Calculated properties

ZrPtAl2 (#63) | r²SCAN | colour CIELAB (L*) 79 | colour CIELAB (a*) -1 | colour CIELAB (b*) 5 | colour CIELAB (C*) 5
TlNiBr3 (#62) | r2SCAN+U+rVV10 | energy above hull 3 meV/atom | density 6.34 g/cm³ | formation energy with spin-orbit coupling -0.741 eV/atom
Y6Fe9Al5 (#140) | r²SCAN | magnetisation 0.57 T | spin polarisation at Fermi level -39 %
Hf6Ni2S (#12) | r²SCAN | resistivity times mean free path along worst axis 29.3 ×10⁻¹⁶ Ω m²